DFT results

- AuFeLa3 (space group C2/m), (010) surface, 7.7 Å slab: r2SCAN density of states within about 0.2 eV of the Fermi level 0.991 states/eV per atom, spin polarisation near the Fermi level -10.63 %, largest spin moment on one atom 1.707 μB
- TiNbFe4 (space group P-3m1), (10-10) surface, 12.1 Å film: r2SCAN (remark: doubtful) density of states within about 0.2 eV of the Fermi level 0.884 states/eV per atom, spin polarisation near the Fermi level -7.66 %, largest spin moment on one atom 2.745 μB
- Fe4Mn3 (space group C2/m), (110) surface, 3.8 Å slab: HSE06 density of states within about 0.2 eV of the Fermi level 0.374 states/eV per atom, spin polarisation near the Fermi level -34.43 %, largest spin moment on one atom 3.823 μB
- MoTa6 (space group R-3): PBEsol density of states within about 0.2 eV of the Fermi level 1.102 states/eV per atom